## Ti_Zn with added H near the a-HfO₂/a-InGaZn₄O₇ interface, 2.0 Å into the a-InGaZn₄O₇ from interface 1
r2SCAN results
remark: one site in one model; an unsure charge correction; not checked against measurements
binding energy (positive if bound) relative to interstitial H 5.8 Å into the amorphous InGaZn4O7 (Fermi level at the VBM of amorphous InGaZn4O7): 0.53 eV
binding energy (positive if bound) relative to interstitial H 5.8 Å into the amorphous InGaZn4O7 (Fermi level at the CBM of amorphous InGaZn4O7): 0.53 eV